Simulation summary

- reduced-density amorphous InGaZnO₄ (ρ = 5.53 g cm⁻³), O atom (bonded to 2 In and 1 Zn; 2.88 Å from the defect) at an O vacancy holding one H (charge -1; as H on metal; the missing O was bonded to 1 Ga and 3 Zn; nearest metals Zn at 2.0 Å, Ga at 2.2 Å, Zn at 2.5 Å, Zn at 2.5 Å and Zn at 2.7 Å): LAK on r2SCAN geometries (remark: such values missed their lab check; a learned potential made the glass; it may ionize in a larger cell; metals trap two of the electrons, and in HSE06 such forms are almost never as stable as charge +1) ¹⁷O QCC (C_Q) 4.44 MHz